Simulation summary

Within GFN1-xTB (tight binding), WCo3Si5 (space group I-4m2) (-0.8% biaxial strain in the (001) plane) is found to have an energy relative to the unstrained cell of 1.118 meV/atom and a mean in-plane stress, positive in tension of -1.480 GPa.
cubic SnCoNi₂ (space group F4̄3m, No. 216) was studied in PBEsol, where its formation energy equals -0.05 eV per atom.
Within SCAN, orthorhombic TaScN₂O (space group Fmmm, No. 69) is found to have a hole mass (harmonic mean over directions) of 0.387 m_e.
Within r²SCAN, orthorhombic Mg₂Ni₃Pt₃ (space group Pmmm, No. 47) is found to have a density of states within about 0.2 eV of the Fermi level of 0.612 states/eV per atom, a spin polarisation near the Fermi level of -52.67 %, a shear modulus (Hill average) of 78.74 GPa, a Young's modulus (Hill average) of 205.1 GPa, a largest spin moment on one atom of 0.782 μB and a Poisson's ratio (Hill average) of 0.302.
Within HSE06, hexagonal SnNiPd (space group P6̄2m, No. 189) (remark: doubtful) is found to have a density of states within about 0.2 eV of the Fermi level of 0.259 states/eV per atom.
Within r²SCAN, trigonal Cu₂HgBaP₂ (space group P3̄m1, No. 164) is found to have a volume of 19.7 Å³ per atom.
triclinic KSeO₄ (space group P1̄, No. 2) ([100] axis strained uniaxially by +1.5%) was studied in HSE06+BSE, where its binding energy of the lowest direct exciton equals 3.539 eV and its energy of the lowest bright exciton equals 4.264 eV.
La3Li2Sn2 (space group Immm) (+1.2% biaxial strain in the (001) plane) was studied in PBEsol, where its theoretical band gap equals 0.00 eV.
Y6UO12 (space group R-3) was studied in r²SCAN (remark: doubtful), where its hole mass (harmonic mean over directions) equals 2.358 m_e.
cubic PtRhMnMg (space group F4̄3m, No. 216) was studied in PBEsol (remark: without LO-TO splitting), where its highest zone-center phonon frequency equals 321 cm⁻¹.
Within PBEsol+DMFT, Ti4CoHg (space group P4/mmm) is found to have a largest lasting moment of a d shell in the paramagnet of 0.295 μB, a largest instantaneous moment of a d shell of 1.693 μB and a mass enhancement of the quasiparticles of 1.308.
Within HSE06+D3, triclinic C₄H₆Cl₁₀Ge₄ (space group P1̄, No. 2) is found to have a lattice constant a of 6.410 Å, a lattice constant b of 8.541 Å, a lattice constant c of 9.353 Å, a density of 2.333 g/cm³, a mean distance to the nearest neighbour of 1.669 Å and a shortest distance from C to its first shell of neighbours of 1.093 Å.